Formula  Space group  Case  Method  Remark  Result
first intermediate in the aqueous cleavage of the B-O bond of B(OH)2-OSi(OH)3 (a cluster model of borosilicate glass) by acetic acid  -  3 further explicit waters, etchant at 1 mol/L, associative path; at this point: adduct  B3LYP-D4/C-PCM  -  interatomic distance r(B-O) for the bond to the departing group 1.478 Å
one Al atom filling a monovacancy 2.2 Å beneath the Ti(0001) surface  -  -  RPBE on rescaled rev-vdW-DF2 geometries  the same calculation in rev-vdW-DF2 missed its lab check on pure metals; magnetic, but relaxed without spin  E_sub (Al replacing Ti, solid Al and Ti as references) -0.81 eV; solute segregation energy (zero at the corresponding site 4.5 Å deep, negative where this site is more stable) 0.15 eV
N-covered Cu(100) surface at θ = 0.25 ML  -  -  PBEsol  the added element's arrangement is assumed  vacuum work function 5.04 eV
otherwise H-covered Si(001)-2×1  -  band of the antisymmetric Ge-H stretch of GeH3 bonded to Si (4 modes per cell) at the reacting site after the step Ge2H6(g) → GeH3* + GeH3* (at the two atoms of one dimer (bare Si and bare Si)), 2.4 nm² cell  r2SCAN+rVV10  the product may have lower forms  position of the band's lowest-lying mode in the harmonic approximation 2135 cm⁻¹; max. harmonic freq. in the band 2142 cm⁻¹
unsupported 6-cation-layer (001) slab cleaved from ferroelectric o-HfO2 (Pca21)  -  polar axis c, 1×2 cell, with 2 × (OH⁻ added on the positive face and H⁺ added on the negative face), doped with 1 Al for Hf and 1 F for O per 52 Å² cell, dopants in the middle layers  one-shot HSE06 on r2SCAN+rVV10 orbitals and geometries  not checked against measurements; sensitive to the arrangement of H; the k-mesh can miss a band edge  ionization energy at the positive polar face 7.71 eV; ionization potential of the negatively polarized surface 6.60 eV; electron affinity (EA) on the face with positive polarisation charge 2.43 eV; electron affinity (negative polarization face) 1.32 eV; calculated VBM–CBM gap (counting any surface states) 5.29 eV
gas-phase reaction InCp → In + Cp  -  -  a collision-limit estimate on ωB97M(2)//PBE0-D3(BJ)  not checked against measurements; spin-orbit coupling is treated only roughly  maximum possible log10 k∞ at 200 °C, k∞ in s⁻¹ -18.2; maximum possible log10 k∞ at 300 °C, k∞ in s⁻¹ -12.0; maximum possible log10 k∞ at 400 °C, k∞ in s⁻¹ -7.7
amorphous Al3O3N  -  one H2 molecule, at one cell's bottleneck, in a ring of 5 Al, 1 N and 4 O atoms, centred 1.59 Å from the nearest atom of the undisturbed glass, closest contact H to O 1.40 Å  rev-vdW-DF2 on r2SCAN+rVV10 geometries  not checked against measurements; a learned potential made the glass; for the intact gas, which may also react with the glass  energy barrier for permeation from the gas phase to the highest saddle point on the most favourable path through the glass 1.94 eV; overall diffusion barrier along the optimal minimum-energy path (MEP) through the glass, referenced to the lowest-energy site 1.83 eV
gas-phase dissociation InMe3(C2H4) → InMe2(C2H4) + CH3  -  -  PBE0-D3(BJ)//ωB97X-D3(BJ)  not checked against measurements  bond dissociation energy at 0 K 2.48 eV
Al2O3(s)  R-3c  etch reaction 1/2 Al2O3(s) + 3 Hacac(g) → Al(acac)3(g) + 1.5 H2O(g)  ωB97M-V//r2SCAN+rVV10  only r2SCAN+rVV10 has a lab check's verdict  net reaction energy per atom removed -0.37 eV
bare W(110)  -  MoCl5 adsorbed on a full inhibitor layer of bis(dimethylamino)dimethylsilane (bound by SiMe2(NMe2)2 → SiC4H12N* + C2H6N*; 1.3 per nm²), less one molecule per cell,, 1.48 nm² cell, gas at 10 Pa  transition-state theory on rev-vdW-DF2//r2SCAN+rVV10  not checked against measurements; with estimated vibrations  common logarithm of the fraction of sites occupied by the intact molecule at equilibrium at 400 °C, disregarding reactions 0.0
Ge  Fd-3m  (111) coherent twin boundary, 3% tensile strain normal to the plane, including the work done against the constant normal stress  HSE06 on r2SCAN geometries  not checked against measurements  fault energy per unit area 26.4 mJ/m²
cyclo[CH(CH2CH3)CH2CH2CH2CH2]* on Rh(211)  -  -  rev-vdW-DF2  this method missed its lab check  surface binding energy of the adsorbate, Eb (negative if bound) -0.97 eV; ΔE_form (ref. CH4(g) and H2(g)) 3.67 eV
a-InGaZnO (In:Ga:Zn = 3:1:1)  -  Zn atom (bonded to 4 O; 2.89 Å from the defect) at an O vacancy (charge +2; the missing O was bonded to 2 In and 1 Zn; nearest metals In at 2.6 Å, In at 2.6 Å, Zn at 2.9 Å, Ga at 3.1 Å and In at 3.5 Å)  r²SCAN  such values missed their lab check; a learned potential made the glass; includes a lasting rearrangement of the glass  ⁶⁷Zn C_Q -19.6 MHz; ηQ 0.64
one Ru atom on free-standing monolayer h-BN with a single B vacancy whose 3 rim atoms are replaced by O  -  -  r2SCAN+rVV10  this method missed its lab check  E_ads at the most favorable site, referenced to the isolated atom, positive for binding 0.70 eV; transition-state energy for penetration relative to the free atom 1.63 eV; relative energy of the deepest site (zero: Ru atom in its bulk) 5.97 eV; E_f of the penetration transition state (μ_Ru = bulk Ru) 8.31 eV; energy at the most stable site relative to an adatom on the pristine sheet 0.18 eV; energy difference between the penetration transition state and an adatom on the pristine sheet, positive if the transition state is higher 2.52 eV
the reaction MoO2Cl2* + Si* → MoO2Cl* + SiCl* on Mo(111)  -  -  harmonic transition-state theory on rev-vdW-DF2  this method missed its lab check on barriers; a lower minimum than the products' lies just after the saddle  log10 of the backward rate constant in site⁻¹ s⁻¹ at 300 °C and unit coverages 13.1
metal-ferroelectric-metal stack of (001)-oriented Pca2_1 Hf0.5Zr0.5O2 and Co-terminated CoSi2(001) at zero bias  -  8 cation planes thick, ordered alloy, fluorite-type CoSi2 strained to fit the film, abrupt single-domain model, polarization counted from cubic fluorite, polarized from bottom to top, with one O vacancy in the outermost layer at the bottom interface, one per 53 Å², neutral cell  PBEsol on r2SCAN+rVV10 geometries  not checked against measurements; the electrode is strained by up to 5.1%  uncorrected vacancy formation energy referenced to O2 at 0 K 4.00 eV
clean (100) surface of TiN  -  recoil ejection of N from the surface, kick 25° from the outward normal at a random open azimuth to the N atom, which has 5 N-Ti bonds to the surface and is outermost, 0.71 nm² cell at 0 K  RPBE on r2SCAN geometries  not checked against measurements  unrelaxed removal energy of neutral N (all atoms fixed) 7.87 eV
InGaZnO4 in the amorphous phase  -  O atom (bonded to 2 In and 2 Zn; 3.44 Å from the defect) at interstitial H (charge +1; as a hydroxyl; nearest metals Zn at 2.4 Å, In at 2.7 Å, In at 2.9 Å, Zn at 2.9 Å and In at 2.9 Å)  LAK on r2SCAN geometries  such values missed their lab check; a learned potential made the glass; includes a lasting rearrangement of the glass  ¹⁷O NMR quadrupolar coupling parameter C_Q -2.52 MHz
bare non-crystalline HfO2  -  surface Hf atom (bonded to 6 O; 1.3 Å below the surface's top heavy atom; one of 2 alike)  r2SCAN ΔSCF on r2SCAN+rVV10 geometries  its lab check passed, but had no case like this; one small patch, and a learned potential made the glass; its calibration, in a metal, may not carry over; less sure for a transition metal in a compound  Hf 4f7/2 binding energy (referenced to the vacuum level, calibrated to one measured line) 21.36 eV
an O vacancy with 2 N in place of 2 O beside it near the interface of amorphous SiO2 on amorphous InGaZnO4 (model 2)  -  1.3 Å into the amorphous InGaZnO4 from interface 2  HSE06  one site in one model  M_tot (spin) for charge state +2 2 μ_B; Hirshfeld spin population of the most spin-polarized atom, N, charge state +2 0.83 μ_B
wurtzite ZnO  P6_3mc  (S_O–H_i) defect complex, charge +1, atom: S with 4 Zn at 2.22 to 2.31 Å, part of the defect  r2SCAN ΔSCF  such values missed their lab check, which had only other elements  ΔEB(S 2p) relative to S_O (q = 0) 0.70 eV; initial-state term of ΔEB(S 2p) (reference: S on the O site, defect charge 0) 0.73 eV; final-state contribution to the S 2p core-level shift relative to S on the O site in charge state 0 -0.03 eV
Al in place of one Ni atom in the top plane of the ferromagnetic Ni(100) surface  -  -  r2SCAN+rVV10 on rescaled rev-vdW-DF2 geometries  the same calculation in rev-vdW-DF2 missed its lab check on pure metals  ΔE for host + Al(s) → host with Al replacing one Ni + Ni(s, ferromagnetic) -1.73 eV; solute segregation energy (zero at the corresponding site 5.2 Å deep, negative where this site is more stable) -0.25 eV
Ta(NtBu)(NMe2)3 adsorbed on α-cristobalite SiO2(101) with 4.9 single silanols per nm²  -  undissociated, 0.61 molecules/nm²  HSE06-D3//r2SCAN+rVV10  the same calculation in r2SCAN+rVV10 missed its lab check; at best metastable, as a reacted form is lower in r2SCAN+rVV10  adsorption energy, negative when adsorption is favourable -1.22 eV
O vacancy near the amorphous Al2O3/amorphous SiO2 interface  -  1.2 Å into the amorphous Al2O3 from interface 1, total charge +2, reaction: H in the O vacancy + H on a nearby anion → the vacancy + H2  r²SCAN  one path at one site in one model; an end point may not be fully relaxed; more than one step, with one saddle converged; the reactants have a lower arrangement; only H's modes are counted, with one too many at the saddle; not checked against measurements  vibrational zero-point term in the forward activation barrier for ¹H -0.071 eV; ΔZPE of the forward barrier for D -0.050 eV; ΔE_ZPE,rev (H) -0.008 eV; zero-point energy correction to the reverse barrier for deuterium -0.006 eV; ZPE correction to ΔE_rxn with ordinary hydrogen (protium) -0.063 eV; zero-point vibrational energy (ZPVE) correction to the energy of reaction, deuterium case -0.044 eV
tetragonal TiBaO3  P4mm  Ru_Ba defect  DD-RSH-CAM  the perfect host is probably unstable at 0 K; a charge may not be stable; a further charge may be stable; the carriers may be the host's own  max. stable charge state q 6 e
dissociative electron attachment to gas-phase WO2H2 yielding WO2H⁻ + H  -  -  r2SCAN-D4//ωB97X-D3(BJ)  not checked against measurements; a ground state's spin is unsure  0 K thermochemical limit for the reaction 1.35 eV
CH2NH* → CHNH* + H* on the Si-terminated TaSi2(10-12) surface  -  -  r2SCAN+rVV10//rev-vdW-DF2  the same calculation in rev-vdW-DF2 missed its lab check; the surface itself rearranges  activation energy (Ea) relative to the adsorbed reactant state 0.87 eV
monoclinic As2Se3  P21/c  F on Se's site, on the 4e site with 2 As neighbours at a mean 2.41 Å  r2SCAN+rVV10  -  number of unpaired electrons in the +1 charge state 0.0; number of unpaired electrons in the 0 charge state 1; number of unpaired electrons in the -1 charge state 0.0; F site-projected magnetic moment inside the PAW augmentation sphere, defect charge 0 0.01 μ_B
the gas-phase dissociation MoCpMe2⁻ → MoCpMe + CH3⁻  -  -  ωB97M-V//ωB97X-D3(BJ)  not checked against measurements; a ground state's spin is unsure  fragmentation energy at 0 K 3.18 eV
Fe  Im-3m  tensile axis ∥ [100], all other σij = 0  PBEsol  this method missed its lab check; functionals differ widely for this metal  ideal strength in tension (first peak of the true stress vs. strain curve) 16.9 GPa; ideal strength normalized by Young's modulus 0.081
the gas-phase ion-pair formation e⁻ + SiF3(OMe) → SiF3⁻ + OCH3⁺ (rearranged) + e⁻  -  -  ωB97M-V//ωB97X-D3(BJ)  not checked against measurements  0 K thermochemical limit for the reaction 10.02 eV
WSi2  I4/mmm  free-standing 1.17 nm thick (001) film, 9 atomic layers, both faces Si-terminated and cut 1.29 Å above the next W layer  r²SCAN  not checked against measurements  excess energy with respect to bulk at 0 K 0.384 eV per atom; energy relative to bulk, normalised to the nominal surface area (T = 0 K) 2.68 J/m2